First-principles data

Q: What does r2SCAN give for Pt2Zr2Hf3 (C2/m)?
A: The colour CIELAB (L*) is 79, the colour CIELAB (a*) is 1, the colour CIELAB (b*) is 2 and the colour CIELAB (C*) is 2.